First-principles data

DFT (r2SCAN) predicts that tetragonal ScWC<sub>2</sub> (space group I4<sub>1</sub>/amd) has a bulk modulus B<sub>0</sub> of 278 GPa. DFT (r2SCAN) predicts that Li3AlF6 (space group R3) has an atomic volume of 9.2 Å^3/atom.